Computed values

Formula & Space group & Case & measured & Method & Remark & Result \\
\hline
C6H5ClN2O2 & Pc & at 0.5 GPa & - & HSE06+D3(BJ) & - & calculated E$_g$ 2.2 eV \\
Ba$_2$Ca$_2$AsBiS & I4mm, tetragonal & - & - & SOGGA & - & average volume per atom 33 Å^3/atom \\
Hg8Te3Se5 & Cm & - & - & DFT-HSE06 & doubtful: it includes the strain energy of another functional's geometry & formation energy from the elements -0.2 eV/atom \\
4H-SiC & - & - & band gap = 3.26 eV (4H, below 5 K) & DD-r2SCANH & - & calculated E$_g$ 3.4 eV \\